| Compound | System | Theory | Remark | Result |
|---|---|---|---|---|
| Zr(NEtMe)4 adsorbed on TiN(111), with a full layer of O in the places of the next N | coverage 0.68 per nm², intact | r2SCAN+rVV10 | an idealized termination; a bond of the surface opens | shortest N(adsorbate)-Ti(surface) bond length 2.03 Å; largest change in Zr-N bond length on adsorption 0.264 Å; largest change in C-N bond length on adsorption 0.049 Å |
| SiH2(NMe2)2 adsorbed on bare C54-TiSi2(001) | coverage 0.64 per nm², intact | rev-vdW-DF2 | the thin slab distorts; the surface is metastable, as it has a lower form | shortest N(adsorbate)-Ti(surface) bond length 2.19 Å |